DFT results

| compound | symmetry | case | theory | remark | result |
|---|---|---|---|---|---|
| alpha-quartz SiO2 | - | F_{i}, in its lowest form at each charge | DFT (r2SCAN) | not checked against measurements | transition level above valence band (0/-1) 1.31 eV; pressure coefficient of the transition level's height above the valence band (0/-1) 1 meV/GPa; pressure coefficient of the transition level's depth below the conduction band (0/-1) 93 meV/GPa |
| atomic N adsorbed on a free monolayer of WS2 | - | coverage 0.72 per nm² | RPBE-D3//r2SCAN+rVV10 | not checked against measurements; at best metastable, as a reacted form is lower in r2SCAN+rVV10 | adsorption energy (negative if bound) -0.89 eV; adsorption energy (against half a free N2 molecule) 4.17 eV |
| InAs (F-43m) with Bi replacing 3.12% of the As atoms (5.6×10²⁰ cm⁻³) | - | periodic array of neutral dopants, at the undoped r2SCAN+rVV10 lattice, site symmetry -43m | DFT (r2SCAN) | not checked against measurements | mean nearest-neighbor distance of Bi 2.817 Å; displacement of Bi from the lattice site 0.00 Å; mean nearest-neighbor distance of the replaced atom in the undoped host 2.634 Å |
| Hf0.5Zr0.5O2/SiO2 gate stack on Si(001) | - | mean line of the regular Zr atoms inside the amorphous Hf0.5Zr0.5O2 in a stack | HSE06 ΔSCF | one small model of the interface | difference of the Zr 3d binding energy from that of gaseous ZrF4 (the solid's counted from the valence band maximum of Si, and the gas's from the vacuum level) -8.63 eV |
| aqueous conversion of [Ga(C2HO4)(H2O)5]²⁺ (octahedral, singlet, ligand bound by 1 carboxyl O, protonated at carboxyl O) to [Ga(C2HO4)(H2O)4]²⁺ (octahedral, singlet, ligand bound by 2 carboxyl O, protonated at carboxyl O) | - | balanced by liquid water; ligand, in any protonation state: oxalate | r2SCAN-D4/SMD//B3LYP-D4 with no outer waters | not checked against measurements | standard Gibbs energy change at 25 °C 3.1 kJ/mol |
| low-density amorphous InGaZnO4 (4.75 g/cm³) | - | O atom (bonded to 1 Ga and 2 Zn at 1.87 to 1.98 Å), defect-free, quenched sample 4 | DFT (r2SCAN) | such values missed their lab check; a learned potential made the glass | quadrupole coupling C_Q of ¹⁷O 4.45 MHz; field-gradient asymmetry η 0.63 |
| La11Ni4In9 | #65 | r2SCAN structure, axes c < a < b | LAK + Boltzmann transport with a constant relaxation time | the same calculation in r2SCAN missed its lab check on Hall coefficients for a constant mean free path; the mean Hall coefficient's sign depends on the scattering that is assumed; may not be converged; so anisotropic that a polycrystal's value can lie far from the mean | ordinary weak-field Hall coefficient at 295 K (negative if electron-like) (field along a) -8.13 ×10⁻¹⁰ m³/C; ordinary weak-field Hall coefficient at 295 K (negative if electron-like) (field along b) -8.12 ×10⁻¹⁰ m³/C; ordinary weak-field Hall coefficient at 295 K (negative if electron-like) (field along c) -22.7 ×10⁻¹⁰ m³/C; ordinary weak-field Hall coefficient at 295 K (negative if electron-like) (averaged over directions) -13.0 ×10⁻¹⁰ m³/C |
| 3C-SiC | #216 | Ga_{C} | DD-RSH-CAM | this method missed its lab check | lowest stable charge -1 e |
| Si0.5Ge0.5(100)-(2×1) with the dangling bond of every dimer atom saturated by one H | - | O atom (in C7H7O; bonded to C, and to Si of the surface) of reacted benzaldehyde (turned into C7H7O (with H from the slab, on Si)), coverage 0.82 per nm² | HSE06 ΔSCF on r2SCAN+rVV10 geometries | not checked against measurements; one random arrangement of the alloy; other products may be lower | core-level O 1s binding-energy shift (relative to O bonded to C in gaseous benzaldehyde) -1.05 eV |
| iPr-amd adsorbed on Al/Ni-terminated NiAl(110) | - | iPr-amd: N,N'-diisopropylacetamidinate | rev-vdW-DF2 | - | net Bader charge on the adsorbate -0.93 e; work function change on adsorption (one adsorbate per 1.64 nm²) -0.88 eV; highest harmonic wavenumber of the adsorbate 3114 cm-1 |
| cristobalite-like GeSe2 | #122 | B_{i} | hybrid DFT (HSE06) | a lower state may be missing; this method missed its lab check | lowest stable charge -1 e |
| second intermediate in the aqueous cleavage of the Ge-H bond of GeH(GeH3)(OH)-H (a cluster model of germanium) by F⁻ | - | 3 further explicit waters, etchant at 1 mol/L, associative path; at this point: with the bond broken and a new group on the center | ωB97M-V/SMD//B3LYP-D4 | - | intrinsic atomic orbital charge on the central Ge 1.08 e; intrinsic atomic orbital charge on the leaving H -0.54 e; Ge-F Wiberg bond order (new bond) 0.56 |
| bare TiN(100) | - | reaction Hf(NMe2)4 → C8H23HfN4* + H* (by C-H scission, on the surface's metal atoms; Hf(NMe2)4 = tetrakis(dimethylamido)hafnium) at a full inhibitor layer of aniline (bound by aniline → C6H6N* + ½ H2; 4.5 per nm²), 1.78 nm² cell | r2SCAN+rVV10 | not checked against measurements; from a constrained structure, not a true saddle; its electronic state is in doubt | activation barrier (from the adsorbed state) 3.49 eV |
| aqueous cleavage of the In-O bond of In(OH)2(H2O)-OGa(OH)2(H2O) (a cluster model of an oxide of In, Ga, Zn or Sn, such as IGZO or ITO) by H3PO4 | - | 3 further explicit waters, etchant at 1 mol/L, a path on which the metal first binds the new group | ωB97M-V/C-PCM//B3LYP-D4 | this method missed its lab check; includes the metal's uptake of water; the metal may hold too few waters; forms with a further bridge, which can be much lower, were left out | Gibbs energy of the reactant complex relative to the separated reactants (25 °C) -87.4 kJ/mol; Gibbs energy of the first transition state relative to the separated reactants (In-O forms, 25 °C) -41.1 kJ/mol; Gibbs energy of the first intermediate relative to the separated reactants (with the bond whole and a new group other than water on the metal, 25 °C) -71.3 kJ/mol; Gibbs energy of the second transition state relative to the separated reactants (2 H transfers, 25 °C) -66.3 kJ/mol; Gibbs energy of the second intermediate relative to the separated reactants (with the bond whole and a new group other than water on the metal, 25 °C) -90.7 kJ/mol; Gibbs energy of the third transition state relative to the separated reactants (In-O breaks, 25 °C) -43.6 kJ/mol |
| beta-Si3N4 | - | nearest-neighbor Ti_{Si}–C_{Si} pair, charge +1, C1 symmetry | HSE06 at r2SCAN's lattice | - | mean distance from C to 3 N neighbours (for the defect's C) 1.375 Å |
| gas-phase dissociative ionization e⁻ + Ru(dmpd) → Ru⁺ + dmpd + 2 e⁻ | - | dmpd: 2,4-dimethylpentadienyl | PBE0-D3(BJ)//ωB97X-D3(BJ) | not checked against measurements; an atom's spin-orbit lowering may be too small | thermochemical threshold energy at 0 K 10.19 eV |